The reaction PhSH → SPh* + H* (by S-H scission, opening one of the surface's Si-O bonds; PhSH = benzenethiol) on methylated amorphous SiO2 (a model of SiOCH), with 2.8 Si-CH3 and 1.4 OH per nm² (1.45 nm² cell, gas at 10 Pa) was studied in transition-state theory on rev-vdW-DF2//r2SCAN+rVV10 (remark: this method missed its lab check on sticking probabilities; one patch of a glass that a learned potential made; the saddle may be that of another motion; the slab may have a lower form; with estimated vibrations), where its log10(k/s⁻¹) from the adsorbed state at 250 °C equals -8.9.